First-principles data

r2SCAN on HSE06 geometries predicts that the H<sub>i</sub>–Ge<sub>Si</sub> pair in alpha-quartz silicon(IV) oxide (P3<sub>2</sub>21, No. 154) (charge 0, spin 1/2, about C1 symmetry, nucleus: O with 1 Si at 1.62 Å and 1 Ge at 1.80 Å, 1.8 Å from the atom with the most spin) (remark: this charge is never the stable one) has a quadrupole coupling eQVzz/h of ¹⁷O of -5.12 MHz and a net spin on the atom (in its Voronoi cell) of 0.111 electrons.

r2SCAN on HSE06 geometries predicts that Ni on Hf's site in monoclinic HfO2 (P21/c) (charge +1, spin 1/2, about C1 symmetry, nucleus: O with 3 Hf at 2.03 to 2.16 Å, 3.01 Å from the atom with the most spin) (remark: a lower, rearranged state exists; the ground state is unsure) has a quadrupole coupling eQVzz/h of ¹⁷O of -1.06 MHz and a net spin on the atom (in its Voronoi cell) of 0.026 electrons.